gas-phase reaction GeH4 + (CH3)3CNH2 → GeH3NHC(CH3)3 + H2 / PBE0-D3(BJ)//ωB97X-D3(BJ) / reaction enthalpy at 298 K: 17.0 kJ/mol
B(CH2)(CH3)2 + CH4 abstraction channel of the gas-phase B(CH3)3 + CH3 reaction / CCSD(T)//ωB97X-D3(BJ) / reaction enthalpy at 298 K: -35.9 kJ/mol
gas-phase reaction WBr2F3 + HF → WBrF4 + HBr / r2SCAN-D4//ωB97X-D3(BJ) (remark: the same calculation in ωB97M-V missed its lab check on transition metals' reaction enthalpies; strong spin-orbit coupling is left out) / reaction enthalpy at 298 K: -8.9 kJ/mol
the gas-phase abstraction Ru(cod)(CO)3 + OH → Ru(cyclo[CH2CH2CHCHCH2CHCHCH])(CO)3 + H2O, cod: 1,5-cyclooctadiene / PBE0-D3(BJ)//ωB97X-D3(BJ) (remark: the same calculation in ωB97M-V missed its lab check on transition metals' reaction enthalpies) / reaction enthalpy at 298 K: -135.1 kJ/mol
the gas-phase ligand exchange Hf(C2H5)Cl3 + Zn(C2H5)2 → Hf(C2H5)2Cl2 + Zn(C2H5)Cl / r2SCAN-D4//ωB97X-D3(BJ) (remark: not checked against measurements) / reaction enthalpy at 298 K: 37.7 kJ/mol
protolysis reaction InF3(g) + CH3CH(CH3)OH(g) → In(CH3CH(CH3)O)F2(g) + HF(g) / CCSD(T)//ωB97X-D3(BJ) / reaction enthalpy at 298 K: 1.7 kJ/mol
gas-phase ligand exchange NiCl2 + (CH3)2NNH2 → Ni(CH3N(CH3)NH)Cl + HCl / CCSD(T)//ωB97X-D3(BJ) (remark: the same calculation in ωB97M-V missed its lab check on transition metals' reaction enthalpies; a large T1 diagnostic; a ground state's spin is unsure) / reaction enthalpy at 298 K: 28.3 kJ/mol
the gas-phase reaction CoCp(CO)2 + SiH(OSiH3)3 → CoH(CO)2 + Si(OSiH3)3(cyclo[CHCHCHCHCH]), second reactant: a molecular model of a hydride; surface modeled: silica / PW6B95-D3(BJ)//ωB97X-D3(BJ) (remark: not checked against measurements) / reaction enthalpy at 298 K: 180.8 kJ/mol
gas-phase ligand transfer Sc(N(CH3)2)3 + BH3 -> ScH(N(CH3)2)2 + BH2N(CH3)2 / PBE0-D3(BJ)//ωB97X-D3(BJ) (remark: not checked against measurements) / reaction enthalpy at 298 K: -71.4 kJ/mol
gas-phase protolysis of the antimony complex Sb(N(CH3)2)3 by HCOOH to give Sb(N(CH3)2)2(HCOO) + HN(CH3)2 / PBE0-D3(BJ)//ωB97X-D3(BJ) / reaction enthalpy at 298 K: -47.3 kJ/mol
oxidative addition reaction Ru(C6H6) + HF → RuH(C6H6)F in the gas phase / PBE0-D3(BJ)//ωB97X-D3(BJ) (ωB97X-V for some structures) (remark: the same calculation in ωB97M-V missed its lab check on transition metals' reaction enthalpies) / reaction enthalpy at 298 K: -150.3 kJ/mol
the gas-phase silylation WO2Cl2 + SiHCl3 → WO2(SiCl3)Cl + HCl / PBE0-D3(BJ)//ωB97X-D3(BJ) (remark: not checked against measurements) / reaction enthalpy at 298 K: 115.6 kJ/mol